Crystal & Symmetry & Functional & Calculated density [g cm⁻³] & ΔE vs. competing phases [meV atom⁻¹] \\
\hline
Ni3Pt2O8 (nickel platinum oxide) & C2/m, monoclinic & r2SCAN+U & 7.68 & 52 \\